Simulation summary

crystal	symmetry	theory	a-axis lattice constant [Å]
PdCu4In	#216	r2SCAN meta-GGA	6.870